Formula, System, Method, Remark, Result
the gas-phase reaction Ru(CO)5 → Ru(CO)4 + CO, -, a collision-limit estimate on CCSD(T)//PBE0-D3(BJ) with Lindemann falloff, not checked against measurements, "lg(k_upper / s⁻¹) at 300 °C, 100 Pa of N2 5.1"
Cu(111) (clean surface), "reaction SiMe3(NEt2) → C7H18NSi* + H* (by C-H scission; SiMe3(NEt2) = (diethylamino)trimethylsilane), at a gas pressure of 10 Pa, in a 0.88 nm² simulation cell", transition-state theory on rev-vdW-DF2//r2SCAN+rVV10, this method missed its lab check on sticking probabilities; assumes that the H is carried off, "log10 of the net turnover frequency in s⁻¹ at 150 °C, neglecting competing reactions 0.4; log10 of the net turnover frequency in s⁻¹ at 250 °C, neglecting competing reactions 0.2; log10 of the net turnover frequency in s⁻¹ at 350 °C, neglecting competing reactions 0.0; log10 of the net turnover frequency in s⁻¹ at 450 °C, neglecting competing reactions -0.1"
Ir(111) slab with a p(2×2) array of O adatoms in threefold fcc positions (¼ monolayer), "N atom (in N2; bonded to N, and to Ir of the surface) of reacted N2O (split into N2 (on Ir) and O (on Ir)), adsorption density 0.98 nm⁻²", r2SCAN ΔSCF on r2SCAN+rVV10 geometries, other products may be lower, nitrogen 1s electron binding energy below the Fermi level after calibration against a single experimental peak 400.59 eV
bond scission of adsorbed Ru(C2H5) that gives Ru(C2H4)* and H* on ruthenium (0001), -, RPBE//rev-vdW-DF2, this method puts whole depositions too far uphill, reaction energy with each species adsorbed separately 0.18 eV
cation-codoped polar orthorhombic Hf0.5Zr0.5O2 containing Al (12.5% of cation sites) and Ta (12.5% of cation sites), "zero pressure, one Hf12Zr12Al4Ta4O64 SQS", r2SCAN+rVV10, not checked against measurements, unit-cell parameter a 5.286 Å; b-axis length 4.956 Å; c 5.024 Å
gas-phase reaction TaCpCl4 → TaCpCl3 + Cl, -, a collision-limit estimate on PBE0-D3(BJ), not checked against measurements, common logarithm of an upper bound on the high-pressure-limit rate constant in s⁻¹ at 200 °C -17.2; common logarithm of an upper bound on the high-pressure-limit rate constant in s⁻¹ at 300 °C -11.0; common logarithm of an upper bound on the high-pressure-limit rate constant in s⁻¹ at 400 °C -6.7
gaseous BCl(OH)2, name: chlorodihydroxyborane, ωB97X-D3(BJ), -, vibrational zero-point energy 0.970 eV; lowest harmonic wavenumber ν̃_min 338 cm⁻¹; largest harmonic wavenumber 3914 cm⁻¹
unimolecular gas-phase decomposition of the rearranged MnO2F monocation to MnOF⁺ + O, -, ωB97M-V//ωB97X-D3(BJ), "not checked against measurements; unsure, as CCSD(T) disagrees; spin-contaminated", energy of dissociation at 0 K 4.27 eV
"one hafnium atom on an unsupported, defect-free monolayer of 1T-SnS2", -, HSE06+rVV10 on r2SCAN+rVV10 geometries, not checked against measurements; assumes that the spin changes freely, "permeation barrier across the sheet, referenced to the lowest-energy site 3.67 eV"
SnFCl2⁺ formation from gas-phase SnFCl3 (e⁻ + SnFCl3 → SnFCl2⁺ + Cl + 2e⁻), -, CCSD(T)//ωB97X-D3(BJ), not checked against measurements, minimum energy thermochemically required for the reaction at 0 K 12.62 eV
monoclinic HfO2, "interstitial fluorine, net magnetization 1 μB (q = 0), 0 μB (q = -1), metastable geometry for q = -1", DD-r2SCAN, such values missed their lab check, 0 K emission peak width (FWHM) for capture of a CBM electron by the 0 charge state 0.63 eV
bare RuAl(110), "Cl atom (bonded to Si; one of 2 alike) of intact adsorbed SiCl4, coverage 1.00 per nm²", r2SCAN+rVV10, "at best metastable, as a reacted form is lower", bond length d(Cl-Si) 2.02 Å; vertical distance above the highest heavy atom of the adsorbate-free surface 5.5 Å